PBE predicts that GeBi₃SbS₇ (space group No. 156) has a hole mass (harmonic mean over directions) of 0.435 m_e.
HSE06@PBE predicts that Mg₄HfSiO₈ (space group No. 12) (16 GPa) has a calculated band gap of 5.48 eV.
PBE predicts that PtPd₂IrSi₄ (space group No. 6) has a density of 9.889 g/cm³, a mean distance to the nearest neighbour of 2.424 Å, a lattice constant a of 5.563 Å, a lattice constant b of 3.541 Å, a lattice constant c of 6.074 Å and a β of the conventional cell of 90.25 °.
r²SCAN+D3(BJ) gives WMo₃Se₃Te₅ (space group No. 6) (+3% equibiaxial strain in (001), other strain components zero) a density of states within about 0.4 eV of the Fermi level of 0.299 states/eV per atom, an energy relative to the unstrained cell of 24.14 meV/atom and a mean in-plane stress, positive in tension of 5.104 GPa.
MACE-MPA-0 (machine-learned potential) gives GeSi9 (space group R3m) an elastic constant C44 of 41.84 GPa, a Poisson's ratio (Hill average) of 0.261, a Vickers hardness (empirical estimate) of 7.241 GPa, a longitudinal speed of sound in a polycrystal of 7.537 km/s, a transverse speed of sound in a polycrystal of 4.285 km/s and an elastic Debye temperature of 516.6 K.
GFN1-xTB (tight binding) predicts that GeTi₃O₈ (space group No. 149) (ε_[0001] = -1.5%, uniaxial) has a lowest optical phonon at the zone centre (negative if imaginary) of -49.07 cm⁻¹.
SevenNet-0 (machine-learned potential) predicts that YSc₄InN₆ (space group No. 12) has a volume of 12.3 Å³/atom.
SevenNet-0 (machine-learned potential) predicts that NbWMo2 (space group Fm-3m) has a volume of 16.5 Å³/atom.
PBEsol gives ZrGe₂SiO₈ (space group No. 5) a mean distance from the Zr site to its 4 nearest neighbours of 1.957 Å.
PBE+U gives LiZnCoF₆ (space group No. 102) a volume of 11.3 Å³/atom.
PBE predicts that MoReTe4 (space group P-6m2) (at 4 GPa) (remark: doubtful) has a density of states at the Fermi level of 0.690 states/eV per atom.
PBEsol gives Na₂YTe₂F (space group No. 65) a bulk modulus of 39 GPa.
PBEsol predicts that Al₃GaN₄ (space group No. 221) ((001) plane strained biaxially by +2.25%) has a volume of 8.8 Å³/atom.
PET-OMat-S (machine-learned potential) gives SnIn₂Se₄ (space group No. 119) a lowest optical phonon at the zone centre (negative if imaginary) of -72.98 cm⁻¹.
PET-OMAD-S (machine-learned potential) predicts that ZrMoO4 (space group P21) (+4.5% uniaxial strain along [001], other dimensions held) has an energy relative to the unstrained cell of 18.14 meV/atom and a uniaxial stress, positive in tension of 12.02 GPa.
MACE-MPA-0 (machine-learned potential) gives FeNiCdZn (space group No. 25) (remark: without LO-TO splitting) a highest zone-center phonon frequency of 224 cm-1.
optB88-vdW predicts that Hf₃AlC₂ (space group No. 194) (with the lattice vectors of Ta₃AlC₂) has a density of states within about 0.4 eV of the Fermi level of 0.278 states/eV per atom.
PBE gives MoTeO₆ (space group No. 31) ((010) plane strained biaxially by -1.5%) (remark: doubtful) a density of states within about 0.4 eV of the Fermi level of 0.179 states/eV per atom.
r2SCAN predicts that CsCl-type MgSc (ε_[110] = -1%, uniaxial) has a density of states within about 0.2 eV of the Fermi level of 1.071 states/eV per atom, a mean Fermi velocity of 3.555 10⁵ m/s, an energy relative to the unstrained cell of 0.498 meV/atom and a uniaxial stress, positive in tension of -0.722 GPa.
Measurements on HfO2 (phase not stated) at ambient pressure find a static permittivity of 21 (approximate value). PBE gives rutile hafnia (3 GPa) a static dielectric constant of 26.7.
MACE-MPA-0+D3(BJ) (machine-learned potential) gives Mo₂Se₃Te (space group No. 156) (remark: without LO-TO splitting) a highest zone-center phonon frequency of 329 cm-1.
r2SCAN predicts that GeSi₃C₄ (space group No. 156) has a calculated smallest direct gap of 3.734 eV.
SevenNet-0 (machine-learned potential) predicts that a sheet of VNbS4 (+1% biaxial strain in its plane) has an energy relative to the unstrained cell of 2.214 meV/atom and a mean in-plane stress, positive in tension of 1.116 N/m.
PBE gives Sc3NiGe3 (space group Pnma) a net magnetic moment of 0.00 μB/atom.
PET-OMat-S (machine-learned potential) gives NaAuBr2 (space group R-3m) (at 2 GPa) a volume of 24.6 Å³/atom.
PBEsol+D3(BJ)-ATM predicts that BiSbSe₃ (space group No. 62) has a calculated band gap of 0.68 eV.
PBE+SOC predicts that W₂CuAl₅ (space group No. 123) ((110) plane strained biaxially by +1.6%) (remark: doubtful) has a density of states within about 0.2 eV of the Fermi level of 0.135 states/eV per atom.
LDA+U predicts that a sheet of ZnSnBr6 has an electron affinity of 5.13 eV.
LDA predicts that a two-dimensional structure of TiVS₄ has a work function of 5.79 eV.
MACE-MPA-0 (machine-learned potential) predicts that Na₃Au₂ (space group No. 123) (2 GPa) has a volume of 22.1 Å³/atom.
LDA gives Pb₂ZrTiO₆ (PZT 50/50) (space group No. 123) a hole mass (harmonic mean over directions) of 0.416 m_e.
MACE-MPA-0 (machine-learned potential) gives Ni₂AuAg (space group No. 10) a formation energy of 0.22 eV/atom.